DFT results

HSE gives BaLaZnIn3 (P3m1) (remark: doubtful: the cell and its end members may not have kept one structure) an energy of mixing from BaLaZn4 and BaLaIn4 in the P6/mmm structure of -60.61 meV/atom.

r²SCAN gives BaLaZn2In2 (P-3m1) (remark: doubtful: the cell and its end members may not have kept one structure) an energy of mixing from BaLaZn4 and BaLaIn4 in the P6/mmm structure of -75.5 meV/atom.